First-principles data

* triclinic MoCo3Si2Ge2 [P1, triclinic]: PET-OMat-S (machine-learned potential) volume 12.9 Å³ per atom
* Y2Pd3CuGa4 [P-4m2], neutral Y vacancy, 30-atom cell: HSE density of states within about 0.4 eV of the Fermi level 0.456 states/eV per atom